Calculated properties

GGA-PBEsol run on LiZnSBr (space group P3m1) finished: bulk modulus = 45 GPa
r²SCAN run on AgCu3 (space group Pmmm) finished: bulk modulus = 139 GPa
PET-OMat-S (machine-learned potential) run on La3Ag (space group P4/mmm) finished: bulk modulus = 28 GPa
r²SCAN run on PtInSn (space group F-43m) finished: bulk modulus = 108 GPa
PET-OMAD-S (machine-learned potential) run on Y2ZnGe3 (space group P-6m2) finished: bulk modulus = 79 GPa
GGA-PBEsol run on Sc2SbSe (space group P4/mmm) finished: bulk modulus = 79 GPa
GGA-PBEsol run on Mg5Cu3 (space group Cmmm) finished: bulk modulus = 62 GPa
GGA-PBEsol run on TiWSi2O8 (space group Imm2) (remark: doubtful) finished: bulk modulus = 260 GPa
revPBE0 run on Zn2Cd2SSeTe2 (space group Fmm2) finished: bulk modulus = 48 GPa
PET-OMAD-S (machine-learned potential) run on Ta2V2CN (space group Pm) finished: bulk modulus = 237 GPa
HSE run on WRh2 (space group Immm) finished: bulk modulus = 317 GPa
HISS run on MgScGe2 (space group P4/mmm) finished: bulk modulus = 77 GPa
GGA-PBEsol run on Pt2InSn (space group P4/mmm) finished: bulk modulus = 152 GPa
PET-OMat-S (machine-learned potential) run on La2YFeRu2Si6 (space group C2) finished: bulk modulus = 114 GPa
PET-OMat-S (machine-learned potential) run on Hf3ZrCN3 (space group P3m1) finished: bulk modulus = 233 GPa
GGA-PBEsol run on SrLiBi (space group P-6m2) finished: bulk modulus = 30 GPa
PET-OMat-S (machine-learned potential) run on RuGa2 (space group P4/mmm) finished: bulk modulus = 118 GPa
PET-MAD-S 1.6 (machine-learned potential) run on HfTi2N2 (space group Immm) finished: bulk modulus = 192 GPa
GGA-PBEsol run on Cu3AsSe4 (space group P-43m) finished: bulk modulus = 73 GPa
SG4 run on NbRu2 (space group Fd-3m) finished: bulk modulus = 283 GPa
HSE run on RbKAuAs (space group P21/m) finished: bulk modulus = 20 GPa
GFN1-xTB (tight binding) run on InGa4As5 (space group R3m) finished: bulk modulus = 58 GPa
GGA-PBEsol run on KLi2SbSe3S (space group Cm) finished: bulk modulus = 24 GPa
SevenNet-l3i5 (machine-learned potential) run on TiV3CN3 (space group Pm-3m) finished: bulk modulus = 286 GPa